Computed values

compound & symmetry & system & method & surface energy σ [J m⁻²] \\
\hline
Nb3O4N2 & I4/mcm & (001) surface & r2SCAN & 0.4 \\
KNiBO3 & P213 & (210) surface & r2SCAN+U & 0.7 \\
Ta₃W₅Mo₄ (010) & C2/m, No. 12 & - & r2SCAN & 3.2 \\
Ni₄GeAs (210) & P2₁/m, No. 11 & without spin polarization & r2SCAN & 1.1 \\